Q: What does r2SCAN+rVV10 give for the reaction Zn(C2H5)2(g) → ZnC2H5* + C2H5* (dissociative adsorption) at the two atoms of one dimer (bare As and bare As) on clean GaAs(001)-β2(2×4) (the dimer is a top one, 2.55 nm² cell)?
A: The transition-state interatomic distance of the Zn–As bond made in the reaction is 5.22 Å, the transition-state interatomic distance of the C–As bond made in the reaction is 2.25 Å, the TS bond length of the Zn–C bond that is cleaved is 2.29 Å and the lower bound on the size of the imaginary frequency along the reaction coordinate at the TS is 92 cm-1.